| formula | functional | remark | result |
|---|---|---|---|
| Fm-3m HfO2(110) on F-43m AlAs(110) | r²SCAN+rVV10 | - | work of separation 1.25 J/m²; shortest distance across 1.72 Å; interface dipole -1.66 eV |
| Ru (0001)/TiSb2 (110) stack, coincidence cell 4 | r²SCAN+rVV10 | - | work of separation 3.33 J/m²; shortest distance across 2.46 Å; contact potential 0.329 eV |
| SrCl2 (110)/ScAlO3 (100) stack | r²SCAN+rVV10 | - | work of separation 1.19 J/m²; shortest distance across 2.46 Å; interface dipole -0.515 eV |
| Pd3S (001)/ScB12 (110) stack | r²SCAN+rVV10 | - | work of separation 3.28 J/m²; shortest distance across 1.91 Å; contact potential -1.08 eV |
| GaS (0001)/Si (110) stack | r²SCAN+rVV10 | - | work of separation 0.197 J/m²; shortest distance across 3.39 Å; interface dipole -0.219 eV |
| Fm-3m Ag(111) on Fm-3m K2Se(111) | r²SCAN+rVV10 | this method failed a lab check: work of separation | work of separation 0.393 J/m² |
| Im-3m Fe(110) on F-43m BAs(110) | r²SCAN+rVV10 | this method failed a lab check: work of separation | work of separation 2.82 J/m² |
| hexagonal CdS (10-10)/CaCd2Sb2 (0001) stack | r²SCAN+rVV10 | - | work of separation 0.665 J/m²; shortest distance across 2.56 Å; interface dipole 1.09 eV |